{"formula": "TiMoS3Se", "sg": "P3m1, no. 156", "case": "As_S (site 3 of 3), 1 in 12", "xc": "PET-OMAD-S (machine-learned potential)", "remark": "doubtful: it includes the strain energy of another functional's geometry", "ΔE_sub [eV]": 2.11}
{"formula": "(11-20) B3As2Sb surface", "sg": "P3m1, no. 156", "case": "7.0 Å film", "xc": "DFT (PBEsol)", "VBM depth below vacuum [eV]": 5.04}
{"formula": "(11-20) CuAl3 surface", "sg": "R-3m, no. 166", "case": "4.3 Å film", "xc": "DFT (PBE)", "γ_surf [J/m2]": 1.05}
{"formula": "gallium monosulfide (GaS)", "case": "neutral V_Ga in a sheet, 36-atom cell", "xc": "DFT (PBE)", "remark": "doubtful", "VBM depth below vacuum [eV]": 6.15}
{"formula": "(100) In2AlP2As surface", "sg": "Imm2, no. 44", "case": "6.2 Å film", "xc": "DFT (PBE)", "average distance from each atom to its closest neighbor [angstrom]": 2.454, "film thickness measured between the outermost atomic centers [angstrom]": 4.613, "minimum nearest-neighbour distance [angstrom]": 2.333}
{"formula": "InGaSeTe", "sg": "Cm, no. 8", "case": "2D sheet, 1 layer", "xc": "PBE+D3(BJ)", "conduction band minimum below the vacuum level [eV]": 4.14}
{"formula": "(11-20) InGaAsSb surface", "sg": "R3m, no. 160", "case": "4.4 Å film", "xc": "DFT-LDA", "calculated smallest valence-to-conduction band gap at the same k-point [eV]": 1.504}
{"formula": "Pb3ZrTi2O9", "sg": "P4mm", "xc": "r²SCAN0", "calculated max. energy gap near EF [eV]": 4.179, "calculated gap between the highest occupied and lowest unoccupied levels [eV]": 4.179}
{"formula": "(100) PdNiSi2 surface", "sg": "Pmn21, no. 31", "case": "5.1 Å film", "xc": "revPBE", "remark": "doubtful", "electronic density of states near the Fermi level (within about 0.2 eV) [states/eV per atom]": 0.377}
{"formula": "RuCuBC", "sg": "Amm2", "case": "(010) surface, 3.5 Å film", "xc": "DFT (PBEsol)", "average distance from each atom to its closest neighbor [angstrom]": 1.870, "film thickness measured between the outermost atomic centers [angstrom]": 1.874, "minimum nearest-neighbour distance [angstrom]": 1.606}
{"formula": "θ-Al2O3", "sg": "C2/m", "case": "(100) surface, 5.8 Å film", "experiment": "bulk Al2O3 (θ, C2/m): band gap = 7.4 eV", "xc": "HSE06 hybrid DFT", "calculated band-gap energy [eV]": 5.86}
{"formula": "(110) chalcopyrite MgSnAs2 surface", "case": "8.7 Å film", "xc": "PBEsol+D3(BJ)", "remark": "doubtful: it includes the strain energy of another functional's geometry", "γ_surf [J/m2]": 0.84}
{"formula": "CaMgF4", "sg": "Cmmm, no. 65", "case": "Sb_Mg, 1 in 4", "xc": "PBE+D3(BJ)", "remark": "doubtful: it includes the strain energy of another functional's geometry", "ΔE_sub [eV]": 5.95}
{"formula": "(0001) quartz-type germanium(IV) oxide surface", "case": "7.6 Å film", "xc": "DFT (PBEsol)", "conduction band minimum below the vacuum level [eV]": 5.45}
{"formula": "SrB6", "sg": "Pm-3m", "case": "(311) surface, 6.3 Å film", "experiment": "SrB6 (Pm-3m): work function = 2.67 eV (thermionic emitter)", "xc": "r2SCAN meta-GGA", "work function φ [eV]": 3.65}
{"formula": "4H-germanium carbide", "case": "under -2% of biaxial strain in the (0001) plane", "xc": "DFT-LDA", "calculated max. energy gap near EF [eV]": 1.935, "calculated gap between the highest occupied and lowest unoccupied levels [eV]": 1.935}
{"formula": "(110) CoCuAl surface", "sg": "F-43m, no. 216", "case": "3.9 Å film", "xc": "DFT (PBE)", "work function φ [eV]": 4.29}
{"formula": "PtS2", "sg": "Pnnm", "case": "(001) surface, 5.5 Å film", "xc": "revPBE", "electronic density of states near the Fermi level (within about 0.2 eV) [states/eV per atom]": 0.672}
{"formula": "Mg2Zn2SiGeO8", "sg": "Imm2, no. 44", "xc": "DFT-LDA", "remark": "doubtful: it includes the strain energy of another functional's geometry", "energy of mixing ΔE_mix (reference states: MgZnSiO4 and MgZnGeO4, both in space group Imma) [meV per atom]": 2.791}
{"formula": "(110) L10 FeNi surface", "sg": "P4/mmm, no. 123", "case": "8.7 Å film", "xc": "r²SCAN+rVV10", "remark": "doubtful: it includes the strain energy of another functional's geometry", "γ_surf [J/m2]": 2.90}
{"formula": "zinc tin antimonide (ZnSnSb2)", "sg": "Fdd2, no. 43", "xc": "rev-vdW-DF2", "atomic volume [Å3/atom]": 33.1}
{"formula": "(110) NiCu3 surface", "sg": "Pmmm, no. 47", "case": "4.1 Å film", "xc": "DFT (PBEsol)", "work function φ [eV]": 5.05}
{"formula": "corundum-type Ti2O3", "sg": "R-3c", "case": "(0001) surface, 6.9 Å film", "experiment": "bulk Ti2O3 (corundum, R-3c): band gap = 0.2 eV (298 K)", "xc": "DFT (PBEsol)", "calculated band-gap energy [eV]": 0.00}
{"formula": "Ta2TiVSi8", "sg": "Cm, no. 8", "xc": "RPBE", "remark": "doubtful: it includes the strain energy of another functional's geometry", "enthalpy of formation [eV/atom]": -0.29}